hexagonal CaO (P6_3/mmc, hexagonal), +0.75% biaxial strain parallel to (0001) | r2SCAN+D4 | lowest optical phonon at the zone centre (negative if imaginary): 181.8 cm⁻¹ | mean electronic relative permittivity: 3.589 | long-wavelength refractive index (mean over directions): 1.894 | birefringence (extraordinary less ordinary index): 0.027 [measured: unstrained CaO (NaCl type, Fm-3m): electronic permittivity = 3.28; unstrained CaO (cubic, Fm-3m): refractive index = 1.8396 (single crystal, at 589 nm, 298 K)]